{"compound": "HfTi2Pt4P4", "space_group": "I-42m, tetragonal", "method": "PBEsol", "incompressibility [GPa]": 147}
{"compound": "Mg3GeTe4", "space_group": "I-42m", "method": "PBEsol", "incompressibility [GPa]": 35}